When orthorhombic Ag5PS4Cl2 (space group No. 38) is calculated with DFT (PBEsol), the CBM effective mass is 0.22 m₀. When ZnCr2O4 (space group I41/amd) (+1.5% biaxial strain in the (001) plane) is calculated with DFT (PBEsol), the CBM effective mass is 0.84 m₀. When Ge3N4 (space group Fd-3m) (on the lattice of Si3N4) is calculated with DFT (PBE), the CBM effective mass is 0.36 m₀. In experiments on ZnTe (F-43m), the electron mass is 0.124 m_e (conduction band edge). When trigonal ZnTe (space group No. 156) is calculated with GLLB-SC, the CBM effective mass is 0.10 m₀. When orthorhombic GeSc2Te4 (space group No. 66) is calculated with DFT (PBE) (remark: doubtful: the gap is so narrow that the bands may be inverted), the CBM effective mass is 0.35 m₀. When monoclinic La2YLuO6 (space group No. 6) ([010] axis strained by -3.6%, remaining dimensions unchanged) is calculated with DFT (PBE), the CBM effective mass is 1.50 m₀. We ran DFT (PBE) on h-BN (space group P63/mmc) and found that its CBM effective mass is 0.53 m₀. We ran RPBE on rhombohedral YAgSeTe (space group No. 160) and found that its CBM effective mass is 0.73 m₀. When tetragonal BVO4 (space group No. 82) is calculated with DFT (PBE), the CBM effective mass is 2.69 m₀. When Ruddlesden-Popper Ba3Zr2S7 (space group No. 139) (-0.8% isotropic strain within the (001) plane) is calculated with DFT (PBE), the CBM effective mass is 0.25 m₀. We ran DFT (r2SCAN) on Ga6AlP3As4 (space group R3m) and found that its CBM effective mass is 0.20 m₀. When rhombohedral Al2TeSe (space group No. 160) is calculated with r2SCAN+rVV10 (remark: doubtful), the CBM effective mass is 0.41 m₀. When zircon-type ScPO4 (-1% isotropic strain within the (001) plane) is calculated with DFT (PBEsol) (remark: doubtful), the CBM effective mass is 2.08 m₀. We ran DFT (r2SCAN) on monoclinic GeSi3O8 (space group No. 10) and found that its CBM effective mass is 0.47 m₀. We ran GLLB-SC on orthorhombic Ge2NBr (space group No. 31) and found that its CBM effective mass is 0.31 m₀. When monoclinic W3MoSe4Te3S (space group No. 6) is calculated with PBE+D3(BJ) (remark: doubtful), the CBM effective mass is 0.46 m₀.